Simulation summary

DFT-PBE gives Ti2AlC MAX phase [P63/mmc] a formation energy per atom of -0.71 eV per atom.
r2SCAN+rVV10 predicts that BiSnTe [P-3m1, no. 164] has a formation energy per atom of -0.16 eV per atom.
DFT-r2SCAN gives PbNb2S4 [R-3m, no. 166] a formation energy per atom of -1.12 eV per atom.
r2SCAN+rVV10 predicts that CsLuCdTe3 [Cmcm] has a formation energy per atom of -1.24 eV per atom.
r2SCAN+rVV10 predicts that SnSb [P-3m1] has a formation energy per atom of 0.00 eV per atom.
r2SCAN+rVV10 predicts that PtSnTe [Pca21, no. 29] has a formation energy per atom of -0.58 eV per atom.
r2SCAN+rVV10 predicts that NaSr2MnH6 [Fm-3m] has a formation energy per atom of -0.45 eV per atom.
DFT-r2SCAN gives LaRu [Pnma, no. 62] a formation energy per atom of -0.17 eV per atom.
DFT-r2SCAN predicts that CsNaLiCl3 [Imm2, no. 44] has a formation energy per atom of -2.12 eV per atom.
DFT-r2SCAN gives RbSn3SbTe5 [Cm, no. 8] a formation energy per atom of -0.35 eV per atom.
DFT-r2SCAN predicts that beta-lithium metagallate has a formation energy per atom of -2.22 eV per atom.
r2SCAN+rVV10 predicts that CoScO3 [R3c, no. 161] has a formation energy per atom of -2.56 eV per atom.
r2SCAN+D4 predicts that CuHS [Pnma, no. 62] has a formation energy per atom of -0.18 eV per atom.
DFT-r2SCAN predicts that NaPbScS3 [Imm2, no. 44] has a formation energy per atom of -1.50 eV per atom.
DFT-r2SCAN gives cubic double perovskite Sr2CdWO6 [Fm-3m, no. 225] a formation energy per atom of -2.56 eV per atom.
r2SCAN+rVV10 predicts that Hg3O(BF4)F3 [P3, no. 143] has a formation energy per atom of -1.90 eV per atom.
r2SCAN+rVV10 predicts that Sn2SbAs [R-3m, no. 166] has a formation energy per atom of -0.03 eV per atom.
DFT-r2SCAN gives Li2SeO4·H2O [P21, no. 4] a formation energy per atom of -1.41 eV per atom. Measurements on it find a formation enthalpy of -1420 kJ/mol for Li2SeO4(H2O) (single crystal, 298.15 K, solution calorimetry).
DFT-r2SCAN gives HfTi2N3 [P-3m1, no. 164] a formation energy per atom of -1.90 eV per atom.
DFT-r2SCAN gives LiAlS4 [P21/c, no. 14] a formation energy per atom of -0.87 eV per atom.
DFT-r2SCAN gives Ra3Co(CN)3 [P63/m, no. 176] a formation energy per atom of -0.62 eV per atom.
rev-vdW-DF2 gives KLiBaH4 [I4mm, no. 107] a formation energy per atom of -0.47 eV per atom.
DFT-r2SCAN gives ScIn(BO3)2 [R-3, no. 148] a formation energy per atom of -2.78 eV per atom.
DFT-r2SCAN gives Li2SiS3 [Imm2] a formation energy per atom of -1.18 eV per atom.
DFT-r2SCAN gives RhN2 (rhodium dinitride) [Pnnm, no. 58] a formation energy per atom of 0.25 eV per atom.
DFT-HSE06 gives ZnTaF6 [R-3m] a formation energy per atom of -2.99 eV per atom.
DFT-HSE06 gives Cs2TlInF6 [Fm-3m] a formation energy per atom of -2.62 eV per atom.
r2SCAN+rVV10 gives SrY2Te3Se3 [Pmmn, no. 59] a formation energy per atom of -1.61 eV per atom.
DFT-r2SCAN gives HfB (hafnium monoboride) [Cmcm, no. 63] a formation energy per atom of -0.79 eV per atom. When HfB (phase not stated) is measured, the formation enthalpy is -47 kcal/mol, or -1.02 eV/atom (298 K).
DFT-r2SCAN predicts that CaHo3Ni4B16 [I4mm, no. 107] has a formation energy per atom of -0.60 eV per atom.
DFT-PBEsol gives Li2Cu2CoO5 [C2/m, no. 12] a formation energy per atom of -1.17 eV per atom.
DFT-r2SCAN gives Ni3Si7P10 [C2] a formation energy per atom of -0.31 eV per atom.